* NbMoN2 (P-6m2): MACE-MPA-0 (machine-learned potential) formation energy per atom -0.62 eV per atom